DFT results

[r²SCAN] monoclinic NaO2Br (space group P2_1/c, monoclinic), neutral interstitial O (O_i), supercell size: 32 atoms, reference: pure elements: E_f = -0.28 eV
[r2SCAN+D3(BJ)-ATM] monoclinic AlSCl (space group P2_1/m, monoclinic), neutral interstitial Cl (Cl_i), supercell size: 48 atoms, reference: pure elements: E_f = 1.48 eV
[HSE06] trigonal HfCo2P2 (space group P-3m1, trigonal), neutral vacant Co site (Vac_Co), supercell size: 30 atoms, reference: pure elements (remark: doubtful: it includes the strain energy of another functional's geometry): E_f = 0.81 eV
[r2SCAN+D3(BJ)-ATM] trigonal SnPtSe4 (space group P-3m1, trigonal), neutral vacant Se site (Vac_Se) (site 1 of 4), supercell size: 48 atoms, reference: pure elements (remark: doubtful: it includes the strain energy of another functional's geometry): E_f = 2.15 eV
[HSE06] monoclinic Ti4NbNi3Ge4 (space group Pm, monoclinic), neutral Ni on the Ti site (Ni_Ti) (next to 5 Ge), supercell size: 24 atoms, reference: pure elements (remark: doubtful: it includes the strain energy of another functional's geometry): E_f = 1.64 eV
[vdW-DF3-opt1] Hf4NbN4 (space group I4/m), neutral H interstitial, 36-atom cell, from the pure elements (remark: doubtful: it includes the strain energy of another functional's geometry): E_f = -0.64 eV
[PBEsol] tetragonal SrMgIrGe2 (space group I-4m2, tetragonal), neutral Ge on the Ir site (Ge_Ir), supercell size: 25 atoms, reference: pure elements: E_f = 0.01 eV
[r2SCAN+D3(BJ)-ATM] Fr2HCl (space group R-3m), neutral Fr vacancy, 28-atom cell, from the pure elements (remark: doubtful: it includes the strain energy of another functional's geometry): E_f = 3.38 eV
[HSE06] trigonal calcium digermanide (space group P-3m1, trigonal), neutral vacant Ca site (Vac_Ca) (8-fold site), supercell size: 36 atoms, chemical potential limit: Ge-rich (remark: doubtful: it includes the strain energy of another functional's geometry): E_f = 1.23 eV
[PBEsol] rhombohedral ZrNb2N3 (space group R32, rhombohedral), neutral C in an interstitial position (C_i), supercell size: 48 atoms, reference: pure elements: E_f = 4.67 eV
[WC] monoclinic ordered Cd0.75Hg0.25Se (space group Pm, monoclinic), neutral vacant Hg site (Vac_Hg), supercell size: 32 atoms, reference: pure elements (remark: doubtful: it includes the strain energy of another functional's geometry): E_f = 2.63 eV
[r2SCAN+SOC] monoclinic ordered Pt3Ge1.5Si0.5 (space group C2/m, monoclinic), neutral vacant Pt site (Vac_Pt) (next to 3 Ge, 4 Pt and 2 Si), supercell size: 30 atoms, reference: pure elements (remark: doubtful: it includes the strain energy of another functional's geometry): E_f = 0.95 eV
[PET-OMAD-S (machine-learned potential)] cubic La6In2C (space group Fm-3m, cubic), neutral interstitial In (In_i), supercell size: 36 atoms, reference: pure elements: E_f = 0.54 eV
[r²SCAN] tetragonal MgZr2In (space group I4/mmm, tetragonal), neutral N in an interstitial position (N_i), supercell size: 32 atoms, reference: pure elements: E_f = -2.62 eV
[r²SCAN] tetragonal Ba2ZrFeO6 (space group I4/mmm, tetragonal), neutral N in an interstitial position (N_i), supercell size: 30 atoms, reference: pure elements: E_f = 3.98 eV
[r²SCAN] tetragonal VW4O12 (space group I4/mmm, tetragonal), neutral B in an interstitial position (B_i), supercell size: 34 atoms, reference: pure elements: E_f = 5.40 eV